Calculated properties

With GGA-PBEsol, we obtain for Sc2YN3 [I4/mmm] (on the lattice of Sc2InN3) an elastic stiffness coefficient c33 of 459.1 GPa, an elastic stiffness coefficient c44 of 149.7 GPa, a Poisson's ratio (Hill) of 0.217, a polycrystalline longitudinal elastic wave velocity v_l of 9.343 km s⁻¹, an aggregate shear-wave velocity V_S of 5.614 km s⁻¹ and a Debye temperature from elastic constants of 814.6 K. With r²SCAN, we obtain for W2CdZnO8 [P2] (ε_[100] = -0.8%, uniaxial) a unit-cell edge length a of 4.816 angstrom, a unit cell dimension b of 5.873 angstrom, a c-axis lattice parameter of 5.027 angstrom, a crystallographic density D_x of 7.865 g cm⁻³, an average nearest-neighbor distance of 1.892 angstrom and a shortest W nearest-neighbour distance of 1.792 angstrom.